DFT results

## CaAg2SbS4 [I-4m2, no. 119]
r²SCAN results
orbital-resolved DOS at EF for Ag 4d (eV⁻¹ per Ag atom): 0.26
orbital-resolved DOS at EF for Ca 3d (eV⁻¹ per Ca atom): 0.050
orbital-resolved DOS at EF for Sb 5s (eV⁻¹ per Sb atom): 0.20
orbital-resolved DOS at EF for Sb 5p (eV⁻¹ per Sb atom): 0.22
orbital-resolved DOS at EF for S 3p (eV⁻¹ per S atom): 0.42

## KCu3S2 [C2/m]
r²SCAN results
E(VB) − E(VB−1): 0.04 eV

## LaNiIn2 [Cmcm]
r²SCAN results
intensity reflection coefficient at 450 nm: 53 %
intensity reflection coefficient at 550 nm: 54 %
intensity reflection coefficient at 633 nm: 54 %
intensity reflection coefficient at 650 nm: 54 %

## Ti5RhGa2 [I4/mmm]
r²SCAN results
bulk modulus: 138 GPa

## MnH2CPO6 [C2/m, no. 12]
r2SCAN+U results
energy separation to the next valence band of the same spin: 0.00 eV

## Na3U4O12 [R-3, no. 148]
HSE results
largest sphere-integrated U moment magnitude: 0.89 μB

## Sc6Sn2O [Fm-3m, no. 225]
r²SCAN results
average Bader volume of Sc: 14.4 Å3
average Bader volume of Sn: 39.5 Å3
average Bader volume of O: 12.7 Å3

## MgMnGeO4 [Pnma, no. 62]
r2SCAN+U results
hull distance: 4 meV atom⁻¹
theoretical density: 4.40 g/cm³

## SnV3O8 [Cm, no. 8]
r2SCAN+U results
average Bader charge of Sn: 2.65 e
average Bader charge of V: 2.20 e
average Bader charge of O: -1.16 e

## Ga14AlSn [P4/mmm, no. 123]
r²SCAN results
ΔEf: 0.16 eV per atom

## Zr6IrAl2 [P-62m, no. 189]
r²SCAN results
ε″ (interband, 3 eV): 14
ε″ (interband, 5 eV): 9.5

## V2WCr2 [Cmcm]
r²SCAN results
plasma energy ħω_p: 5.75 eV
Fermi velocity vF (rms): 4.74 ×10⁵ m/s
product of resistivity and mean free path: 7.89 ×10⁻¹⁶ Ω m²
plasma frequency along the direction where it is lowest: 4.63 eV
max. plasma freq.: 6.40 eV
ρλ product along the best axis: 6.44 ×10⁻¹⁶ Ω m²